DFT results

* FePTe3 (C2/m), sheet, 2 layers: GGA-PBEsol (remark: doubtful: the average over energy may be far from the value at the Fermi level itself, and can even change the other way) density of states within about 0.2 eV of the Fermi energy 0.501 states/eV per atom
* WC-type NbN (P-6m2), (11-20) surface, 13.3 Å film: AM05 (remark: doubtful: it includes the strain energy of another functional's geometry) surface energy γ 3.06 J/m^2
* InAlNSb (P3m1), (11-20) surface, 3.9 Å film: GGA-PBEsol surface energy γ 0.25 J/m^2
* GaTlGe2Te2 (#160): DFT-LDA C44 14.00 GPa, Hill-averaged Poisson ratio 0.246
* TiHfMg4O8 (#12), neutral H interstitial (H_i), calculated in a cell of 28 atoms: HSE (remark: doubtful) calculated largest E_g near the Fermi energy 3.746 eV, net spin magnetisation per cell 0.000 Bohr magnetons, maximum spin magnetic moment on a single atom 0.450 Bohr magnetons
* Al4Cu, slab model of the (001) surface, approx. thickness: 12 Å, orientation: {311} (parent cubic basis), substitution: Mg for outermost Al: GGA-PBE mean nearest-neighbour distance 2.654 Å, distance between the outermost atomic planes 10.87 Å, substituent–host NN distance in the slab 2.820 Å
* silicon dioxide(010) slab (#33), 14.1 Å thick layer: GGA-PBEsol surface energy γ 2.02 J/m^2 [experimental value: SiO2 (phase not stated): mean surface energy = 0.287 J/m²]
* Ba2ZrTiO6 (P4mm), N substituting for O (next to 1 Ti), 1 in 24: SevenNet-l3i5 (machine-learned potential) substitutional energy 5.03 eV